compound, symmetry, case, method, electronic DOS in a window of about ±0.4 eV centered on the Fermi energy [states/eV per atom], spin polarization near the Fermi level [%], largest atomic spin magnetic moment [μB]
AlCoRhRu, "P3m1, trigonal", "neutral Al-on-Rh antisite, 36 atoms per supercell", r2SCAN, 0.677, -19.20, 2.132